{"compound": "tetragonal Al2GaBN4", "space_group": "I-42m, #121", "system": "under 6 GPa", "method": "PBEsol", "long-wavelength refractive index (mean over directions)": 2.272, "birefringence (extraordinary less ordinary index)": -0.049}